DFT results

| formula | symmetry | method | single-crystal elastic constant C44 [GPa] | single-crystal elastic constant C55 [GPa] | single-crystal elastic constant C66 [GPa] | single-crystal elastic constant C15 [GPa] | single-crystal elastic constant C25 [GPa] | single-crystal elastic constant C35 [GPa] |
|---|---|---|---|---|---|---|---|---|
| BaV(AsO₄)₂ | C2/m | r2SCAN+U | 43.0 | 39.2 | 44.5 | -18.6 | -12.5 | -12.1 |